VTiSi2 (Cmmm), on the lattice of HfTiSi2 by LAK → density of states within about 0.2 eV of the Fermi level 0.708 states/eV per atom
Bi2 Cd1 O4 (I4/mmm, No. 139), at 4 GPa by LAK → density of states within about 0.2 eV of the Fermi level 0.047 states/eV per atom
Si1 Ti1 (Cmmm, No. 65), +1.6% biaxial strain in the (010) plane by DFT-PBEsol → density of states within about 0.2 eV of the Fermi level 0.516 states/eV per atom, energy relative to the unstrained cell 4.290 meV/atom, mean in-plane stress, positive in tension 2.701 GPa
Br6 Sc1 V1 (P-31m, No. 162), +2% uniaxial strain along [1-100], other dimensions held by optB88-vdW → density of states within about 0.2 eV of the Fermi level 0.742 states/eV per atom, spin polarisation near the Fermi level 100 %, largest spin moment on one atom 1.901 μB